DFT results

## perovskite LaYO3
r2SCAN meta-GGA results
Y–O nearest-neighbor distance: 2.24 Å
La–O nearest-neighbor distance: 2.37 Å

## Ti2GaN in P63/mmc
r2SCAN meta-GGA results
Ti–N nearest-neighbor distance: 2.08 Å
Ti–Ga nearest-neighbor distance: 2.77 Å

## MnSnS4 in P2/m, #10
r²SCAN+rVV10 results
Mn–S nearest-neighbor distance: 2.38 Å
Sn–S nearest-neighbor distance: 2.53 Å

## YBiO4 in C2/c, #15
r2SCAN meta-GGA results
Bi–O nearest-neighbor distance: 2.03 Å
Y–O nearest-neighbor distance: 2.28 Å

## CeSnAsN in R-3m, #166
r²SCAN+rVV10 results
Ce–N nearest-neighbor distance: 2.27 Å
Sn–As nearest-neighbor distance: 2.71 Å

## Sr6YMn(BO3)6 in P-1, #2
r²SCAN+U results
B–O nearest-neighbor distance: 1.36 Å
Mn–O nearest-neighbor distance: 1.95 Å
Y–O nearest-neighbor distance: 2.26 Å
Sr–O nearest-neighbor distance: 2.52 Å

## CaGe2P2 in R-3m, #166
r²SCAN+rVV10 results
Ge–P nearest-neighbor distance: 2.49 Å
Ca–P nearest-neighbor distance: 2.90 Å

## AuSb2S2 in P2_1/m, #11
r²SCAN+rVV10 results
Sb–S nearest-neighbor distance: 2.46 Å
Au–Sb nearest-neighbor distance: 2.63 Å

## PrI2Cl in Cmcm, #63
r²SCAN+rVV10 results
Pr–Cl nearest-neighbor distance: 2.79 Å
Pr–I nearest-neighbor distance: 3.28 Å

## InBr2Cl in C2
r²SCAN+rVV10 results
In–Cl nearest-neighbor distance: 2.55 Å
In–Br nearest-neighbor distance: 2.67 Å

## BaCrF5 in P2_12_12_1, #19
r²SCAN+U results
Cr–F nearest-neighbor distance: 1.88 Å
Ba–F nearest-neighbor distance: 2.67 Å

## brownmillerite-type Ca2MnGaO5 in Ima2, #46
r²SCAN+U results
Ga–O nearest-neighbor distance: 1.82 Å
Mn–O nearest-neighbor distance: 1.92 Å
Ca–O nearest-neighbor distance: 2.30 Å

## Bi2Se2S in Pnma, #62
r²SCAN+rVV10 results
Bi–S nearest-neighbor distance: 2.70 Å
Bi–Se nearest-neighbor distance: 2.72 Å

## Li2PaBr6 in P-31m, #162
r²SCAN+rVV10 results
Li–Br nearest-neighbor distance: 2.75 Å
Pa–Br nearest-neighbor distance: 2.80 Å

## Sc4Se3S in Cmmm
r2SCAN meta-GGA results
Sc–S nearest-neighbor distance: 2.54 Å
Sc–Se nearest-neighbor distance: 2.71 Å

## Ca5Ir3O12 in P-62m
r2SCAN meta-GGA results
Ir–O nearest-neighbor distance: 1.95 Å
Ca–O nearest-neighbor distance: 2.38 Å

## Li4TaNb3O12 in R3, #146
r2SCAN meta-GGA results
Nb–O nearest-neighbor distance: 1.88 Å
Ta–O nearest-neighbor distance: 1.89 Å
Li–O nearest-neighbor distance: 2.04 Å

## TaNS in R-3m, #166
r²SCAN+rVV10 results
Ta–N nearest-neighbor distance: 2.07 Å
Ta–S nearest-neighbor distance: 2.55 Å

## Bi2OS2 in P4/nmm, #129
r²SCAN+rVV10 results
Bi–O nearest-neighbor distance: 2.34 Å
Bi–S nearest-neighbor distance: 2.50 Å

## Al4C2SeS in I-4
r2SCAN meta-GGA results
Al–C nearest-neighbor distance: 1.96 Å
Al–S nearest-neighbor distance: 2.42 Å
Al–Se nearest-neighbor distance: 2.47 Å

## Pu4Fe3Al16 in P4/mmm, #123
r2SCAN meta-GGA results
Fe–Al nearest-neighbor distance: 2.36 Å
first-neighbor distance r(Al–Al): 2.66 Å
Pu–Al nearest-neighbor distance: 3.01 Å

## orthorhombic SiSe2 in Ibam, #72
r²SCAN+rVV10 results
Si–Se nearest-neighbor distance: 2.28 Å

## AgMgVO4 in Pnma
r2SCAN meta-GGA results
V–O nearest-neighbor distance: 1.69 Å
Mg–O nearest-neighbor distance: 2.03 Å
Ag–O nearest-neighbor distance: 2.28 Å

## PTeS3 in P2_1/c, #14
r²SCAN+rVV10 results
P–S nearest-neighbor distance: 1.97 Å
Te–S nearest-neighbor distance: 2.46 Å